Simulation summary

PBE+D3(BJ) run on 4H-SiC, (10-10) slab, d_slab = 10.7 Å, hydrogen termination finished: electron affinity = 2.20 eV
PW91 run on Fe3PdPt3Ni5 (space group Pmmm, no. 47) finished: D(E) averaged from about 0.4 eV below to about 0.4 eV above E_F = 0.932 states/eV per atom, near-E_F spin polarization = -50.21 %, largest on-site spin moment = 3.046 μ_B
PBEsol run on ordered KCl0.8Br0.2 (space group R-3m, no. 166), (11-20) slab, 9.1 Å thick layer (remark: doubtful: it includes the strain energy of another functional's geometry) finished: surface energy = 0.26 J/m^2
BLYP run on NaCl-type CrTe, (001) slab, 11.4 Å thick layer (remark: doubtful: it includes the strain energy of another functional's geometry) finished: surface energy = 0.10 J/m^2
r2SCAN run on Pd2As (space group P31m, no. 157), neutral As vacancy (site 2 of 2), in the arsenic-rich limit, using a cell of 27 atoms finished: E_form = 0.58 eV
r2SCAN run on ordered TiSi0.5Ge0.5 (space group P2/m, no. 10) finished: D(E) averaged from about 0.4 eV below to about 0.4 eV above E_F = 0.566 states/eV per atom
vdW-DF-C09 run on ScVS2Se2 (space group P3m1, no. 156), N at the S position (next to 3 V), 1 of 8 replaced finished: D(E) averaged from about 0.4 eV below to about 0.4 eV above E_F = 0.487 states/eV per atom, near-E_F spin polarization = -0.29 %, cell spin magnetic moment = 0.113 μ_B, largest on-site spin moment = 0.034 μ_B
MACE-MPA-0 (machine-learned potential) run on AgCu3O2 (space group Cmce, no. 64) finished: volume per atom = 14.6 Å^3/atom